Simulation summary

MoO₂Br/Mo(110) adsorption system
functional: RPBE//rev-vdW-DF2
remark: the same calculation in rev-vdW-DF2 missed its lab check; some starts fell apart, so it may be short-lived
adsorption energy (negative if bound): -3.86 eV
formation energy (against Mo(s), HBr(g), H2O(g) and H2(g)): -2.63 eV